DFT results

When C2 Ti1 V1 W1 (R3m) is calculated with DFT (PBEsol), the volume is 11 Å^3/atom.